r²SCAN predicts that the O PKA in Al2O3 (alumina) (corundum-type, single 56.3 eV recoil event in a cell of 190 atoms at 0 K, primary knock-on atom bonded to 4 Al, launched ~3° off [10-10] and 39° off the vector to a bonded neighbour, aimed to miss the O atom 2.9 Å ahead by 0.2 Å) (remark: not checked against measurements) has an excess energy of the relaxed damaged cell over the undamaged cell of 11.47 eV.